Computed values

[GW (G0W0 from HSE06)] Fe₂Se₃S (Pm, monoclinic), start: HSE06: calculated energy band gap = 1.27 eV
[r2SCAN+U] La7ScMo6O30 (R-3): magnetic moment = 0.00 μ_B/atom